First-principles data

At the EAM (force field) level, FePtNi in I4mm shows a bulk modulus B$_{0}$ of 228 GPa.